| Compound | System | Method | Remark | Result |
|---|---|---|---|---|
| substitutional I at the Si site 5.4 Å below the Sc-terminated ScSi(010) surface | axes c < a < b | BEEF-vdW on rescaled rev-vdW-DF2 geometries | the same calculation in rev-vdW-DF2 missed its lab check on pure metals | formation energy of substitutional I on the Si site relative to HI(g) − 1/2 H2(g) and Si(s) 2.37 eV |
| a vacancy of Mo beside a vacancy of S in free-standing monolayer 2H-MoS2 | - | rev-vdW-DF2 | not checked against measurements | binding energy Eb (neutral pair from neutral constituents, energy released on pairing) 2.01 eV |